AsOFCl₂ (space group P2₁/c), under an applied pressure of 1 GPa
functional: r2SCAN+D3(BJ)
theoretical E_g^dir: 3.706 eV

C₂₈H₃₂HgO₉ (space group C2)
functional: DD-r2SCANH
theoretical E_g^dir: 4.782 eV

ScNi₄Cu (space group F4̄3m)
functional: OFR2
enthalpy of formation: -0.31 eV atom⁻¹

MgV₂S₄ (space group Fd3̄m), ↑↑ spin arrangement
functional: GGA-PBEsol
length of lattice vector a: 10.12 Å
volumetric mass density: 3.260 g/cm3
average nearest-neighbor distance ⟨d_NN⟩: 2.403 Å

Sn₉Si₇ (space group P3m1), under an applied pressure of 6 GPa
functional: GGA-PBEsol
average volume per atom: 25.3 Å3/atom

Au₂CuBi (space group Fm3̄m)
functional: r2SCAN meta-GGA
theoretical electronic band gap: 0.00 eV

C₄N₅Se₃ (space group P1̄), (001) in-plane biaxial strain of -1%
functional: HSE06+D3(BJ)
theoretical electronic band gap: 0.00 eV

Fe₂PtNiN (space group P4/mmm)
functional: r2SCAN meta-GGA
net spin moment: 1.32 μB per atom

CoNiMn₂ (space group P6̄m2)
functional: r2SCAN meta-GGA
volumetric mass density: 9.240 g/cm3
average nearest-neighbor distance ⟨d_NN⟩: 2.417 Å
length of lattice vector a: 2.440 Å
unit-cell parameter c: 15.87 Å
mean Mn-site bond distance (CN = 12): 2.436 Å

BaCuCrAs2 (space group I-4m2), spins up-up-down
functional: WC
DOS within ~0.4 eV of E_F: 0.753 states/eV per atom
spin polarisation near the Fermi level: 7.77 %
highest spin moment of any atom: 2.364 μB
ΔE relative to the FM-initialised state: 207.0 meV per Cr atom

RuNi₄Al₅ (space group P3m1), under an applied pressure of 2 GPa
functional: AM05
theoretical electronic band gap: 0.00 eV

AgInSn (space group F4̄3m)
functional: M06-SX
DOS within ~0.2 eV of E_F: 0.274 states/eV per atom
mean carrier speed at the Fermi energy: 10.87 10⁵ m/s

CdMg₂ZnS₄ (space group P3m1), P3m1 site ordering, fraction of unlike pairs = 40%
functional: GGA-PBEsol
average volume per atom: 22.2 Å3/atom

Co₂Pt₂Ni₃ (space group C2/m), uniaxial strain ε = +0.8% along [010]
functional: HSE03
theoretical electronic band gap: 0.00 eV

NbMoRuIr (space group F4̄3m)
functional: r2SCAN meta-GGA
DOS within ~0.2 eV of E_F: 1.225 states/eV per atom
mean carrier speed at the Fermi energy: 3.708 10⁵ m/s
spin polarisation near the Fermi level: -16.95 %
highest spin moment of any atom: 0.892 μB

VNi3AlGa (space group P4mm)
functional: GGA-PBEsol
DOS within ~0.2 eV of E_F: 0.819 states/eV per atom

RbBrCl2 (space group R-3m)
functional: DFT-LDA
c13: 7.74 GPa
c33: 53.39 GPa
c44: 7.67 GPa
Hill-averaged Poisson ratio: 0.304
polycrystalline longitudinal sound velocity: 3.051 km s⁻¹
isotropic aggregate V_S: 1.618 km s⁻¹

Nb₄Cu₃Rh (space group Pmmm)
functional: PET-OMat-S (machine-learned potential)
enthalpy of formation: -0.04 eV atom⁻¹

Ruddlesden–Popper Sr3V2O7 (space group I4/mmm)
functional: WC
DOS within ~0.4 eV of E_F: 0.363 states/eV per atom
spin polarisation near the Fermi level: 30.32 %
highest spin moment of any atom: 0.532 μB

WInO₄ (space group Cmmm), uniaxial strain ε = -2% along [010]
functional: r2SCAN meta-GGA
average volume per atom: 12.0 Å3/atom

CO2 (space group Pa-3)
functional: DD-RSH-CAM
theoretical E_g^dir: 12.68 eV

SrPt2SnGe (space group P4/nmm)
functional: HSE12s+SOC
DOS within ~0.2 eV of E_F: 0.379 states/eV per atom

Sc₅C₃N (space group P6₃mc)
functional: PET-MAD-S 1.6+D3(BJ) (machine-learned potential)
remark: without LO-TO splitting
highest-frequency Γ mode without LO–TO splitting: 624 cm⁻¹

Zr₃Co₂Ga₃ (space group P6̄2m)
functional: r2SCAN meta-GGA
enthalpy of formation: -0.51 eV atom⁻¹